DFT results

MoF3 adsorbed on Si-terminated Mo5Si3(110) by RPBE//rev-vdW-DF2 (remark: the same calculation in rev-vdW-DF2 missed its lab check) → adsorption energy (negative if bound) -2.11 eV, formation energy (against Mo(s), HF(g) and H2(g)) -1.16 eV
non-crystalline InGaZnO4 formed by cooling at 270 kelvin per picosecond, O atom (neighbours Ga at 1.92 Å (which has 4 O), In at 2.20 Å (4 O), In at 2.24 Å (5 O), In at 2.35 Å (6 O); 2.7 Å from the defect) at an O vacancy (charge +1; the missing O was bonded to 2 In and 2 Zn; nearest metals Zn at 1.9 Å, In at 2.2 Å, In at 2.3 Å, Zn at 2.5 Å and Zn at 3.2 Å) by r2SCAN (remark: not checked against measurements; a learned potential made the glass; this form is never the stable one in HSE06) → isotropic ¹⁷O hyperfine coupling -87.0 MHz, principal ¹⁷O hyperfine value (smallest in size) -79.0 MHz, principal ¹⁷O hyperfine value (middle in size) -80.0 MHz, principal ¹⁷O hyperfine value (largest in size) -101 MHz
gas-phase dissociative ionization e⁻ + SnH(NMe2)2 → SnH(NMe2)⁺ + NMe2 + 2 e⁻ by r2SCAN-D4//ωB97X-D3(BJ) (remark: not checked against measurements) → thermochemical threshold energy at 0 K 8.60 eV
gas-phase reaction HN(CH3)2 + cyclo[OSiH2OSiH2OSiH2] → CH3N(CH3)SiH2OSiH2OSiH2OH, second reactant: a molecular model of a siloxane ring of three Si; surface modeled: silica by CCSD(T)//ωB97X-D3(BJ) (remark: not checked against measurements) → reaction enthalpy at 298 K 14.1 kJ/mol
NbSi2 in P6222, randomly placed Si atoms on Nb sites, 3.2 per 100 lattice sites, or 10% of the Nb sites by PBEsol (remark: many defects may have changed form on relaxing) → density of states at the Fermi level 0.34 states/(eV atom)
the aqueous reaction H2O + Hf(OH)3(OHfF(OH)2) → HfF(OH)3 + Hf(OH)4, undissociated molecules at 1 mol/L in pure water, no explicit solvent by LC-ωPBE-D3(BJ)/SMD//B3LYP-D4 (remark: checked against only a few measurements) → Gibbs energy of reaction at 25 °C 3.1 kJ/mol
Si(100)-(2×1), with one H on each dimer atom, reaction Si-H* + GeCl4 → Si-GeCl3* + HCl, 1.18 nm² cell by HSE06-D3(BJ)//r2SCAN+rVV10 (remark: not checked against measurements; other bonds change too) → reaction energy (from the separated reactants to the adsorbed products) -0.69 eV, reaction energy (from the separated reactants to the separated products) -0.51 eV, desorption energy of the gaseous product 0.17 eV
bixbyite indium oxide, O-site N, charge +3, spin 1, about C1 symmetry, nucleus: In with 5 O at 2.09 to 2.19 Å, 3.43 Å from the atom with the most spin by HSE06 (remark: the isotropic part lacks core polarization) → principal ¹¹⁵In hyperfine value (smallest in size) -2.80 MHz, principal ¹¹⁵In hyperfine value (middle in size) -8.71 MHz, principal ¹¹⁵In hyperfine value (largest in size) -9.61 MHz